Simulation summary

rhombohedral Sc3IrO6 (R-3, rhombohedral) by HSE => high-frequency dielectric constant ε∞ 4.49, optical refractive index 2.12, Δn 0.012, electronic zero-frequency reflectivity R(0) 0.129, optical polarizability 15.1 Å³ per formula unit
orthorhombic CaWO4 (Cmc2_1, orthorhombic) by r²SCAN (remark: has imaginary modes) => high-frequency dielectric constant ε∞ 4.72, optical refractive index 2.17, Δn 0.155, electronic zero-frequency reflectivity R(0) 0.137, optical polarizability 10.2 Å³ per formula unit, highest infrared-active longitudinal optical mode frequency 906 cm⁻¹ [expt.: CaWO4 (I41/a): electronic permittivity 3.5 (single crystal, along c); CaWO4 (scheelite, I41/a): size of the birefringence 0.016 (at 589 nm, natural); CaWO4 (tetragonal, I41/a): refractive index 1.9263 (at 589 nm, 302 K)]
monoclinic Rb2ZnBr4 (P2_1/c, monoclinic) by r2SCAN and r2SCAN+rVV10 => high-frequency dielectric constant ε∞ 2.83, ionic dielectric constant 3.39, optical refractive index 1.68, Δn 0.015, electronic zero-frequency reflectivity R(0) 0.065, optical polarizability 21.5 Å³ per formula unit
SrLaAgTe3 (Cmcm) by HSE => high-frequency dielectric constant ε∞ 7.47, optical refractive index 2.73, Δn 0.085, electronic zero-frequency reflectivity R(0) 0.216, optical polarizability 32.0 Å³ per formula unit
orthorhombic CaLu2O4 (Pnma, orthorhombic) by r²SCAN => high-frequency dielectric constant ε∞ 4.00, ionic dielectric constant 25.6, optical refractive index 2.00, Δn 0.061, electronic zero-frequency reflectivity R(0) 0.111, optical polarizability 11.0 Å³ per formula unit
rhombohedral CrIrF6 (R-3, rhombohedral) by r2SCAN+U and HSE06 => high-frequency dielectric constant ε∞ 3.02, ionic dielectric constant 1.93, optical refractive index 1.74, Δn 0.045, electronic zero-frequency reflectivity R(0) 0.072, optical polarizability 9.07 Å³ per formula unit
SrMgO2 (Pnma) by HSE => high-frequency dielectric constant ε∞ 3.21, optical refractive index 1.79, Δn 0.007, electronic zero-frequency reflectivity R(0) 0.080, optical polarizability 5.59 Å³ per formula unit
orthorhombic Ba2ZnAs2 (Ibam, orthorhombic) by r2SCAN and r2SCAN+rVV10 => high-frequency dielectric constant ε∞ 9.04, ionic dielectric constant 10.8, optical refractive index 3.01, Δn 0.333, electronic zero-frequency reflectivity R(0) 0.251, optical polarizability 26.3 Å³ per formula unit
orthorhombic BaCa2ZnSe4 (Cmcm, orthorhombic) by HSE => high-frequency dielectric constant ε∞ 5.27, optical refractive index 2.30, Δn 0.036, electronic zero-frequency reflectivity R(0) 0.154, optical polarizability 30.2 Å³ per formula unit
tetragonal Zr3SiO8 (I-42m, tetragonal) by r²SCAN => high-frequency dielectric constant ε∞ 4.62, ionic dielectric constant 16.5, optical refractive index 2.15, Δn 0.069, electronic zero-frequency reflectivity R(0) 0.133, optical polarizability 16.8 Å³ per formula unit
beta-KBiSe2 by r2SCAN and r2SCAN+rVV10 => high-frequency dielectric constant ε∞ 8.19, ionic dielectric constant 27.1, optical refractive index 2.86, Δn 0.905, electronic zero-frequency reflectivity R(0) 0.233, optical polarizability 20.2 Å³ per formula unit
trigonal Mg2Ga2Te2S3 (P-3m1, trigonal) by r2SCAN and r2SCAN+rVV10 => high-frequency dielectric constant ε∞ 6.48, ionic dielectric constant 5.71, optical refractive index 2.55, Δn 0.186, electronic zero-frequency reflectivity R(0) 0.190, optical polarizability 33.2 Å³ per formula unit
tetragonal MgGa2SiAs4 (I-42m, tetragonal) by r²SCAN => high-frequency dielectric constant ε∞ 10.3, ionic dielectric constant 2.16, optical refractive index 3.21, Δn 0.052, electronic zero-frequency reflectivity R(0) 0.276, optical polarizability 33.4 Å³ per formula unit
triclinic ZnGaAlTe2Se2 (P1, triclinic) by HSE => high-frequency dielectric constant ε∞ 6.96, optical refractive index 2.64, Δn 0.079, electronic zero-frequency reflectivity R(0) 0.203, optical polarizability 30.0 Å³ per formula unit
triclinic MnS5F (P1, triclinic) by HSE => high-frequency dielectric constant ε∞ 12.6, optical refractive index 3.55, Δn 3.284, electronic zero-frequency reflectivity R(0) 0.314, optical polarizability 27.3 Å³ per formula unit
monoclinic BiGaO3 (Cm, monoclinic) by r²SCAN => high-frequency dielectric constant ε∞ 5.07, ionic dielectric constant 30.7, optical refractive index 2.25, Δn 0.213, electronic zero-frequency reflectivity R(0) 0.148, optical polarizability 8.96 Å³ per formula unit
orthorhombic Cs3NaPb4 (Cmcm, orthorhombic) by r²SCAN => high-frequency dielectric constant ε∞ 9.27, ionic dielectric constant 4.82, optical refractive index 3.05, Δn 0.610, electronic zero-frequency reflectivity R(0) 0.256, optical polarizability 63.5 Å³ per formula unit
orthorhombic Bi2CoO3(SO4) (Pbcm, orthorhombic) by r2SCAN+U+rVV10 and HSE06 => high-frequency dielectric constant ε∞ 3.92, ionic dielectric constant 12.2, optical refractive index 1.98, Δn 0.124, electronic zero-frequency reflectivity R(0) 0.108, optical polarizability 17.6 Å³ per formula unit
monoclinic CuScSeS (C2/m, monoclinic) by r²SCAN => high-frequency dielectric constant ε∞ 9.55, ionic dielectric constant 7.48, optical refractive index 3.09, Δn 0.108, electronic zero-frequency reflectivity R(0) 0.261, optical polarizability 13.8 Å³ per formula unit
orthorhombic Fe2(HPO3)F2 (Pnma, orthorhombic) by HSE => high-frequency dielectric constant ε∞ 2.77, optical refractive index 1.66, Δn 0.066, electronic zero-frequency reflectivity R(0) 0.062, optical polarizability 9.00 Å³ per formula unit
orthorhombic MgAu2(SO4)4 (Fdd2, orthorhombic) by HSE => high-frequency dielectric constant ε∞ 2.99, optical refractive index 1.73, Δn 0.331, electronic zero-frequency reflectivity R(0) 0.071, optical polarizability 30.0 Å³ per formula unit
orthorhombic Bi2Ga2Al2O9 (Pbam, orthorhombic) by r²SCAN (remark: has imaginary modes) => high-frequency dielectric constant ε∞ 4.16, optical refractive index 2.04, Δn 0.072, electronic zero-frequency reflectivity R(0) 0.117, optical polarizability 22.7 Å³ per formula unit, highest infrared-active longitudinal optical mode frequency 881 cm⁻¹
rhombohedral BiScO3 (R3m, rhombohedral) by HSE => high-frequency dielectric constant ε∞ 4.48, optical refractive index 2.12, Δn 0.053, electronic zero-frequency reflectivity R(0) 0.128, optical polarizability 9.41 Å³ per formula unit
triclinic Cu2Mg(PO4)2 (P1, triclinic) by r2SCAN and HSE06 => high-frequency dielectric constant ε∞ 3.04, ionic dielectric constant 4.34, optical refractive index 1.74, Δn 0.109, electronic zero-frequency reflectivity R(0) 0.074, optical polarizability 13.8 Å³ per formula unit
orthorhombic Ca2VO4 (Pbam, orthorhombic) by r2SCAN+U and HSE06 (remark: has imaginary modes) => high-frequency dielectric constant ε∞ 4.16, optical refractive index 2.04, Δn 0.165, electronic zero-frequency reflectivity R(0) 0.117, optical polarizability 10.2 Å³ per formula unit, highest infrared-active longitudinal optical mode frequency 780 cm⁻¹
hexagonal WMoTe2Se2 (P-6m2, hexagonal) by r2SCAN and r2SCAN+rVV10 => high-frequency dielectric constant ε∞ 14.0, ionic dielectric constant 0.68, optical refractive index 3.74, Δn 1.434, electronic zero-frequency reflectivity R(0) 0.334, optical polarizability 26.8 Å³ per formula unit
CdInAsS (R3m) by r2SCAN and r2SCAN+rVV10 => high-frequency dielectric constant ε∞ 8.55, ionic dielectric constant 3.53, optical refractive index 2.92, Δn 0.213, electronic zero-frequency reflectivity R(0) 0.240, optical polarizability 18.2 Å³ per formula unit
LuRuO4 (P21/c) by r2SCAN and HSE06 => high-frequency dielectric constant ε∞ 7.29, ionic dielectric constant 22.4, optical refractive index 2.70, Δn 0.278, electronic zero-frequency reflectivity R(0) 0.211, optical polarizability 11.3 Å³ per formula unit
NiAs-type MgSe (P63/mmc) by r²SCAN => high-frequency dielectric constant ε∞ 5.82, ionic dielectric constant 9.02, optical refractive index 2.41, Δn 0.003, electronic zero-frequency reflectivity R(0) 0.171, optical polarizability 6.05 Å³ per formula unit [expt.: MgSe (phase not stated): refractive index 2.42 (at 589 nm); MgSe (rock salt, Fm-3m): electronic permittivity 5.9]
monoclinic Sr2Hf3S8 (C2/m, monoclinic) by r2SCAN and r2SCAN+rVV10 => high-frequency dielectric constant ε∞ 5.70, ionic dielectric constant 11.5, optical refractive index 2.39, Δn 0.312, electronic zero-frequency reflectivity R(0) 0.168, optical polarizability 47.8 Å³ per formula unit
monoclinic Tl2Te3 (C2/c, monoclinic) by HSE => high-frequency dielectric constant ε∞ 16.6, optical refractive index 4.08, Δn 0.629, electronic zero-frequency reflectivity R(0) 0.367, optical polarizability 33.4 Å³ per formula unit
monoclinic Ca2MgN2 (P2_1/c, monoclinic) by HSE => high-frequency dielectric constant ε∞ 5.13, optical refractive index 2.27, Δn 0.127, electronic zero-frequency reflectivity R(0) 0.150, optical polarizability 10.8 Å³ per formula unit